First-principles data

crystal  symmetry  case  functional  remark  result
orthorhombic Li2CdVF7  Imma  -  r²SCAN  -  magnetization M 0.18 μ_B/atom
LuPb2SbO6  P4/mmm  -  AM05  doubtful: the gap is so narrow that the bands may be inverted  directionally averaged hole effective mass (harmonic mean) 0.787 m0
cubic Sr2InVO6  Fm-3m  lattice fixed to that of Sr2InTaO6  mBJ  doubtful  electron effective mass m* 3.52 m0
Li5Cr4FeO10  R-3m  -  r²SCAN  -  magnetization M 0.85 μ_B/atom